Computed values

With LDA, we obtain for MgVI4 [P2/m] a net spin moment of 0.50 Bohr magnetons per atom.
With HSE12s, we obtain for the (100) surface of KGdTe4 [P4/nbm] (6.7 Å film) a net spin moment of 1.17 Bohr magnetons per atom.
Calculations on Al₄Co₃Mn(110) [P4/mmm, no. 123] (thickness t = 6.0 Å) with PBEsol yield a net spin moment of 0.39 Bohr magnetons per atom.
Calculations on Al₂Rh₃Fe [P4/mmm, no. 123] with PBEsol yield a net spin moment of 0.67 Bohr magnetons per atom.
With r²SCAN+rVV10, we obtain for NiCo₂RhRu [Cm, no. 8] a net spin moment of 1.15 Bohr magnetons per atom.
Calculations on Co₂P₂O₇(010) [P2₁/c, no. 14] (thickness t = 14.5 Å) with r²SCAN (remark: not the ground state) yield a net spin moment of 0.55 Bohr magnetons per atom.
With LDA, we obtain for Ni₂Co₅Mn₃(110) [P4/mmm, no. 123] (thickness t = 5.2 Å) (remark: not the ground state) a net spin moment of 1.99 Bohr magnetons per atom.
Calculations on Al₈Mn₄ScHf [P4/mmm, no. 123] with HSE06 yield a net spin moment of 0.79 Bohr magnetons per atom.
Calculations on the (110) surface of CrMnIrSi [F-43m] (4.1 Å film) with vdW-DF-cx yield a net spin moment of 1.93 Bohr magnetons per atom.
With PBEsol, we obtain for a film, in (112̄0) orientation, of CuGdO₂ (about 7 Å thick, orientation given in the ordered crystal's axes, with cobalt in place of the outermost gadolinium) a net spin moment of 1.38 Bohr magnetons per atom.
With HSE06, we obtain for FeMnGe [Cmcm, no. 63] a net spin moment of 2.03 Bohr magnetons per atom.
With PBEsol, we obtain for Ni₂Pt₃Co₂Fe(110) [P4mm, no. 99] (thickness t = 3.8 Å) a net spin moment of 1.22 Bohr magnetons per atom.
With HSE06, we obtain for rosiaite-type MnSb₂O₆(112̄0) (thickness t = 5.2 Å) (remark: doubtful: the cell's symmetry or starting geometry may have kept it from a lower structure) a net spin moment of 0.33 Bohr magnetons per atom.
With LDA, we obtain for a film, in (0001) orientation, of Al₄Ir₂Mn (film thickness ~13 Å, plane indexed on the ordered lattice) a net spin moment of 0.44 Bohr magnetons per atom.
Calculations on GaCoRuMn [F4̄3m, no. 216] with PBEsol yield a net spin moment of 0.77 Bohr magnetons per atom.
With optB86b-vdW, we obtain for Mn₂SrSi₂ [Fmmm, no. 69] (remark: doubtful: the result may owe much to the strain of another method's geometry) a net spin moment of 1.16 Bohr magnetons per atom.
With optB88-vdW, we obtain for a film, in (111) orientation, of Pd₃V (approximately 11 Å thick, with Pt on the outermost Pd sites) a net spin moment of 0.23 Bohr magnetons per atom.
With rev-vdW-DF2, we obtain for CoFeAu₂F₁₂ [P1̄, no. 2] a net spin moment of 0.54 Bohr magnetons per atom.
With BEEF-vdW, we obtain for In₃PtPd₂Ti₃ [P6̄2m, no. 189] a net spin moment of 0.21 Bohr magnetons per atom.
Calculations on Ni₂Pd₂Pt₄Fe₁₁Mn [I4mm, no. 107] with r²SCAN yield a net spin moment of 2.04 Bohr magnetons per atom.
Calculations on a film, in (101) orientation, of CoFe₄Si (about 11 Å thick, orientation given in the ordered crystal's axes, with nickel in place of the outermost iron) with PBEsol yield a net spin moment of 1.36 Bohr magnetons per atom.
With r²SCAN+rVV10, we obtain for Fe₄TaHf₃(110) [P4/mmm, no. 123] (thickness t = 10.9 Å) a net spin moment of 0.37 Bohr magnetons per atom.
Calculations on Fe₂CoSe₄(010) [C2/m, no. 12] (thickness t = 6.9 Å) with BEEF-vdW yield a net spin moment of 0.43 Bohr magnetons per atom.
Calculations on RuK₂Br₆(110) [C2/m, no. 12] (thickness t = 11.7 Å) with v2-sregTM yield a net spin moment of 0.22 Bohr magnetons per atom.
Calculations on Ni₄W [C2/m, no. 12] with r²SCAN yield a net spin moment of 0.49 Bohr magnetons per atom.
With PBEsol, we obtain for Fe3Co2Pt4Ni [Pmm2] a net spin moment of 1.42 Bohr magnetons per atom.
Calculations on Cu₂NiRh(010) [C2/m, no. 12] (thickness t = 3.8 Å) with r²SCAN yield a net spin moment of 0.41 Bohr magnetons per atom.
Calculations on U₂N₃(0001) [P3̄m1, no. 164] (thickness t = 17.0 Å) with PBEsol+SOC yield a net spin moment of 0.50 Bohr magnetons per atom.
With r²SCAN, we obtain for Ir₁₂Fe₂CrTa [Pmm2, no. 25] (remark: not the ground state) a net spin moment of 0.54 Bohr magnetons per atom.
Calculations on a nanosheet of GaCrSe₃ [P2₁/m, no. 11] (2L) with HISS yield a net spin moment of 0.60 Bohr magnetons per atom.
Calculations on Fe₂LaSi(112̄0) [R3̄m, no. 166] (thickness t = 8.1 Å) with PBEsol yield a net spin moment of 0.66 Bohr magnetons per atom.
Calculations on NiFePd₂Co₆ [Amm2, no. 38] with r²SCAN yield a net spin moment of 1.49 Bohr magnetons per atom.